First-principles data

The reaction O-H* + CoCp(CO)2 → O-Co(CO)2* + CpH (first ligand exchange) on hydroxyl-terminated α-Al2O3(0001), 15.3 bridging OH per nm² (slab model with a 1.37 nm² lateral cell) was studied in r²SCAN+rVV10, where its zero-point correction to the activation barrier (from the adsorbed state) equals -0.16 eV, its zero-point correction to the transition-state energy (relative to the separated reactants) equals -0.15 eV and its zero-point correction to the adsorption energy before reaction equals 0.01 eV.